CH<sub>3</sub>CH<sub>2</sub>CH<sub>2</sub>CH<sub>3</sub>/Ir(211); r2SCAN+rVV10//rev-vdW-DF2 (remark: the same calculation in rev-vdW-DF2 missed its lab check on binding energies); harmonic-oscillator adsorption free energy at 10 Pa, 200 °C: 0.23 eV; harmonic-oscillator adsorption free energy at 10 Pa, 300 °C: 0.46 eV; harmonic-oscillator adsorption free energy at 10 Pa, 400 °C: 0.69 eV
aqueous half-reaction [Cu(OH)3(H2O)] + e⁻ ⇌ [Cu(OH)3(H2O)]⁻; ωB97M-V/SMD//B3LYP-D4 with no outer waters and a literature proton hydration energy (remark: this method missed its lab check; the method's mean absolute error on like measurements is 0.49 V); standard redox potential (vs. SHE): 1.53 V
amorphous gallium zinc oxide with an atomic Ga:Zn ratio of 1:2, O atom (bonded to 3 Zn; to 4 Zn without the defect; 2.41 Å from the defect) at an O vacancy holding one H (charge +1; as H on metal; the missing O was bonded to 2 Ga and 1 Zn; nearest metals Ga at 1.7 Å, Zn at 2.9 Å, Ga at 3.0 Å, Zn at 3.4 Å and Zn at 3.4 Å); HSE06 on r2SCAN geometries (remark: such values missed their lab check; a learned potential made the glass); nuclear quadrupole coupling constant C_Q of ¹⁷O: 3.36 MHz
isolated Co⁰–Zr⁰ atom pair, lowest electronic state found, positive if the Zr end is positive; scalar-relativistic r2SCAN; electric dipole moment μ(r = 0.6 Å): 1.19 D; electric dipole moment μ(r = 0.7 Å): 1.83 D; electric dipole moment μ(r = 0.8 Å): 2.49 D; electric dipole moment μ(r = 0.9 Å): 2.85 D; electric dipole moment μ(r = 1 Å): 2.86 D; electric dipole moment μ(r = 1.1 Å): 2.68 D
InP (space group F-43m, cubic), Ge_P at the (111) CTB, a rotation twin, charge -1; PBEsol on rescaled r2SCAN geometries (VASP) (remark: not checked against measurements; uncertain by about 0.005 eV from the potential step across the fault); dopant segregation energy at the site closest to the fault plane, taken from the side of the polar fault with the lower dopant energy, negative values meaning segregation is favored: 0.021 eV; minimum segregation energy over sites near the planar fault, for the side of the polar fault on which the defect has the lower energy, negative if bound to the fault: 0.009 eV
amorphous mixed oxide of indium, gallium and zinc in the atomic proportions 1:3:6, O atom (bonded to 3 Zn at 1.83 to 1.89 Å), defect-free, quenched sample 3; r2SCAN with semicore states (remark: such values missed their lab check; a learned potential made the glass); nuclear quadrupole coupling constant C_Q of ¹⁷O: 5.02 MHz
GaN (space group P6<sub>3</sub>mc, hexagonal), wurtzite structure, under a constant hydrostatic pressure of 8 GPa, in tension along [0001], other stresses relaxed, stress and strain counted from the hydrostatic state; RPBE; true stress at 15% tensile strain: 35.8 GPa; true stress at 16.2% tensile strain: 35.4 GPa; true stress at 17.5% tensile strain: 34.2 GPa
formation of surface-bound Al(CH<sub>3</sub>CH(CH<sub>2</sub>)CH<sub>3</sub>)Cl and CH<sub>3</sub>CH(CH<sub>2</sub>)CH<sub>3</sub> species from adsorbed Al(CH<sub>3</sub>CH(CH<sub>2</sub>)CH<sub>3</sub>)2Cl on the (110) face of CoAl terminated by aluminum and cobalt; rev-vdW-DF2 (remark: this method puts whole depositions too far uphill); Δ<sub>r</sub>E for separately adsorbed species: -0.40 eV
initially clean amorphous InGaZnO<sub>4</sub> with 6.0 O atoms per nm² replaced by S, 1.16 nm² cell; r2SCAN+rVV10 (remark: a rebuilt layer, which a real surface needn't reach; one patch of a glass that a learned potential made); back bonds broken per computational cell: 1
rutile TiO<sub>2</sub>, chromium substituting for titanium; DD-RSH-CAM; nearest-neighbor Cr-O distance (charge state -1): 1.99 Å; displacement of Cr from the lattice site in charge state -1: 0.00 Å; nearest-neighbor Cr-O distance (charge state -2): 1.96 Å; displacement of Cr from the lattice site in charge state -2: 0.02 Å
Zn<sub>2</sub>SiO<sub>4</sub> in non-crystalline form, reaction Si-O + HF → Si-F + H-O of one molecule with one Si-O bond, at one 1.65 Å bond picked as typical, with the attacked Si bonded to 4 O, and the leaving O to 1 Si and 2 Zn at angles of 117° and 134° to the bond; r2SCAN on r2SCAN+rVV10 geometries (remark: barely checked against measurements; a learned potential made the glass; other bonds change too; probably about 0.2 eV too low, to judge by coupled cluster on molecules; the search is unsure in glasses with a metal; the highest of 3 saddles); energy of the transition state with respect to the separated reactants (free molecule and glass): 0.97 eV
polar Pca2₁ Hf<sub>0.5</sub>Zr<sub>0.5</sub>O<sub>2</sub> containing Sc on 6.25% of cation sites together with compensating O-site vacancies on 1.56% of O sites, (111) film at -1% biaxial strain, one quasi-random Hf15Zr15Sc2O63 cell, uniform polarization reversal with oxygen crossing the cation planes, through Pbcm; r2SCAN meta-GGA (remark: not checked against measurements); switching barrier E<sub>b</sub>: 155.9 meV per formula unit; energy of the switched state relative to the initial state, with the dopant sites unchanged: 5.7 meV per formula unit; ½ΔP on switching, c-axis component: 67.1 μC cm⁻²